Task: estimate the PBE result for the (211) surface plane of L12 LuGa$_{3}$.
Answer: surface energy γ 0.87 J/m2

Task: estimate the PBE result for the (10$\bar{1}$0) surface plane of trigonal CeZrRe$_{4}$ (P$\bar{3}$m1, trigonal).
Answer: surface energy γ 2.24 J/m2

Q: What does r²SCAN+rVV10 give for the (10$\bar{1}$1) surface plane of trigonal Hg$_{2}$CdCl$_{6}$ (P$\bar{3}$1m, trigonal)?
A: The surface energy γ is 0.21 J/m2.

Task: estimate the r2SCAN result for the (10$\bar{1}$4) surface plane of rhombohedral BaCu$_{4}$As$_{2}$ (R$\bar{3}$m, rhombohedral).
Answer: surface energy γ 0.66 J/m2

Q: What does r²SCAN+D4 give for the (01$\bar{1}$8) surface plane of rhombohedral BN (remark: may be polar)?
A: The surface energy γ is 3.19 J/m2.

Q: What does r²SCAN+rVV10 give for the (001) surface plane of tetragonal KRu$_{2}$As$_{2}$ (I4/mmm, tetragonal) (same orientation, cut at a different position)?
A: The surface energy γ is 0.70 J/m2.

Q: What does r²SCAN+rVV10 give for the (010) surface plane of orthorhombic NaZn$_{3}$AlS$_{5}$ (Pmn2$_{1}$, orthorhombic)?
A: The surface energy γ is 0.40 J/m2.

Task: estimate the r2SCAN result for the (01-12) surface plane of As3 Ba1 Th2 (P-3m1).
Answer: surface energy γ 0.67 J/m2

Task: estimate the r2SCAN result for the (10-12) surface of 1H-CaAlSi (P-6m2).
Answer: surface energy γ 0.99 J/m2

Q: What does r²SCAN+rVV10 give for the (100) surface plane of cubic Y$_{3}$ScH (Pm$\bar{3}$m, cubic)?
A: The surface energy γ is 1.15 J/m2.

Task: estimate the r²SCAN+rVV10 result for the (10$\bar{2}$) surface plane of monoclinic BiSCl (P2$_{1}$/m, monoclinic).
Answer: surface energy γ 0.25 J/m2

Task: estimate the r²SCAN+rVV10 result for the (0001) surface plane of trigonal Pb$_{2}$CdI$_{6}$ (P$\bar{3}$1m, trigonal).
Answer: surface energy γ 0.09 J/m2

Task: estimate the r2SCAN result for the (111) surface plane of beta-TaON.
Answer: surface energy γ 1.57 J/m2

Task: estimate the r2SCAN result for the (001) surface plane of monoclinic ScBe$_{3}$AlC$_{3}$ (P2$_{1}$/m, monoclinic).
Answer: surface energy γ 1.62 J/m2

Q: What does r2SCAN give for the (001) surface plane of tetragonal TiNb$_{3}$Cu$_{2}$ (P4mm, tetragonal)?
A: The surface energy γ is 2.15 J/m2.

Q: What does r²SCAN+rVV10 give for the (11$\bar{2}$0) surface plane of trigonal Na$_{3}$NbI$_{2}$F$_{6}$ (P$\bar{3}$, trigonal)?
A: The surface energy γ is 0.27 J/m2.

Task: estimate the r2SCAN result for the (001) surface plane of orthorhombic AcPd$_{2}$Al (Cmcm, orthorhombic).
Answer: surface energy γ 0.85 J/m2

Q: What does r2SCAN give for the (100) surface plane of tetragonal RaAl$_{2}$Ge$_{2}$ (P4/nmm, tetragonal)?
A: The surface energy γ is 0.50 J/m2.

Q: What does r2SCAN give for the (0001) surface plane of trigonal Ac$_{2}$ThN$_{2}$ (P$\bar{3}$m1, trigonal)?
A: The surface energy γ is 0.52 J/m2.

Q: What does PBE give for the (105) surface plane of tetragonal ThGa$_{2}$ (I4$_{1}$/amd, tetragonal)?
A: The surface energy γ is 1.22 J/m2.

Task: estimate the r2SCAN result for the (110) surface of AcAuPb (F-43m).
Answer: surface energy γ 0.91 J/m2

Q: What does PBE give for the (001) surface plane of tetragonal SrCo$_{2}$Ge$_{2}$ (I4/mmm, tetragonal) (another termination, nonmagnetic calculation)?
A: The surface energy γ is 0.98 J/m2.

Task: estimate the r2SCAN result for the (01$\bar{1}$2) surface plane of rhombohedral LiAc$_{2}$Rh$_{3}$ (R$\bar{3}$m, rhombohedral).
Answer: surface energy γ 0.94 J/m2

Task: estimate the PBE result for the (111) surface plane of orthorhombic CsPt$_{2}$ (Cmmm, orthorhombic).
Answer: surface energy γ 0.14 J/m2